* H₂ on Ru(0001) precovered with 0.25 ML O in hcp sites, (2×2) cell, adsorbed as the whole molecule, 0.99 per square nanometre: RPBE (remark: partly dissociated, with a bond stretched by over 18%) shortest H_ads–Ru_surf bond distance 1.78 Å
* BMe3 adsorbed on bare RuAl(110), adsorbed as the whole molecule, 1.00 per square nanometre: rev-vdW-DF2 shortest H_ads–Ru_surf bond distance 1.86 Å
* SiH₄ on clean RuO₂(110), adsorbed as the whole molecule, 0.85 per square nanometre: RPBE (remark: the slab's magnetism is unchecked; at best metastable, as a reacted form is lower in r2SCAN+rVV10) shortest H_ads–Ru_surf bond distance 1.75 Å
* RuH₂(PF₃)₄ adsorbed on CsCl-type RuSi(110) with Ru/Si termination: rev-vdW-DF2 smallest bond length between H of the adsorbate and Ru of the surface 1.80 Å, d_max(Ru-P) within the adsorbate 2.31 Å, d_max(F-P) within the adsorbate 1.59 Å, Ru-H bond length of the adsorbed species 1.83 Å